compound & case & theory & remark & lower limit of log10 of the uptake-rate ratio Ru(0001)/SiOCH at 150 °C & lower limit of log10 of the uptake-rate ratio Ru(0001)/SiOCH at 250 °C & lower limit of log10 of the uptake-rate ratio Ru(0001)/SiOCH at 350 °C & upper bound of log_10(r_Ru(0001)/r_SiOCH), r = uptake rate, at 150 °C & upper bound of log_10(r_Ru(0001)/r_SiOCH), r = uptake rate, at 250 °C & upper bound of log_10(r_Ru(0001)/r_SiOCH), r = uptake rate, at 350 °C \\
\hline
bare Ru(0001) vs. methylated amorphous SiO2 standing in for SiOCH, σ(Si-CH3) = 2.8 nm⁻², σ(OH) = 1.4 nm⁻² & initial uptake of tricarbonyl(1,3-cyclohexadiene)ruthenium after the inhibitor acetic acid (100 Pa; a layer with a one-molecule gap in each cell wherever it stays, which leaves SiOCH with none), at 10 Pa precursor & transition-state theory on optB88-vdW//r²SCAN+rVV10 (no better than guessing on published processes) & r2SCAN+rVV10 missed its lab check on sticking probabilities; first steps on ideal surfaces, not a film's selectivity; one patch of a glass that a learned potential made; the limits are for a further step that takes 1 s or no time; the slab may have a lower form; this approach missed its lab check on selectivity; uptake on Ru(0001) is rough & -10.6 & -8.8 & -7.6 & -9.0 & -6.9 & -6.2 \\